Q: What does HSE06 on r2SCAN geometries give for substitutional Au on the B site at the As-core 30° Shockley partial in BAs (F-43m, cubic) (Burgers vector 1/6⟨112⟩, line along ⟨110⟩, glide plane (111), core structure: glide set, with its core atoms paired along the line, one defect per 13.5 Å of line) (remark: not checked against measurements)?
A: The most stable charge state (at the core, Fermi level at mid-gap) is 0.00 e, the most stable charge state (in the bulk, Fermi level at mid-gap) is -1 e, the transition level above the bulk valence band (0/-2, at the core) is 0.95 eV, the transition level above the bulk valence band (+1/0, in the bulk) is 0.21 eV, the transition level above the bulk valence band (0/-1, in the bulk) is 0.70 eV and the transition level above the bulk valence band (-1/-2, in the bulk) is 1.36 eV.